Computed values

When rhombohedral U2S3OCl4 in R3m is calculated with MACE-MPA-0+D3(BJ) (machine-learned potential) (remark: doubtful: the cell and its end members may not have kept one structure), the alloy formation enthalpy from the R-3m parent compounds UO2Cl2 and US2Cl2 is 9.437 meV/atom.
When rhombohedral U2SO3Cl4 in R3m is calculated with MS2 (remark: doubtful: it includes the strain energy of another functional's geometry), the alloy formation enthalpy from the R-3m parent compounds UO2Cl2 and US2Cl2 is 7.306 meV/atom.